Fe2Ga2S5 in P-3m1 / r²SCAN+rVV10 / density: 4.02 g/cm^3 / energy relative to the most stable decomposition products: 42 meV/atom / cohesive energy: 4.13 eV/atom
AlAs4Rb2Sc in P42/m / r²SCAN+rVV10 / density: 3.87 g/cm^3 / energy relative to the most stable decomposition products: 202 meV/atom / cohesive energy: 3.40 eV/atom
ILa2Ni2 in Ama2 / r²SCAN / density: 6.58 g/cm^3 / energy relative to the most stable decomposition products: -71 meV/atom / cohesive energy: 4.47 eV/atom / total DOS at the Fermi energy: 0.62 per eV per atom
Li2Rh2Y in I4/mmm / r²SCAN / density: 6.18 g/cm^3 / energy relative to the most stable decomposition products: 222 meV/atom / cohesive energy: 3.87 eV/atom / total DOS at the Fermi energy: 0.40 per eV per atom